Computed values

1. CoNiSn2 (space group Pmm2), uniaxial strain ∥ [100]: +1.2%: PBE magnetic moment per atom 0.10 μ_B/atom